Simulation summary

compound; method; total net Bader charge summed over the adsorbate atoms [e]; Δφ on adsorption at 1.02 nm² per adsorbate [eV]; highest harmonic vibrational frequency of the adsorbate [cm^-1]
cyclo[C(CHCH2)CHCHCHCH] adsorbed on Ru(0001); rev-vdW-DF2; -0.58; -1.05; 3104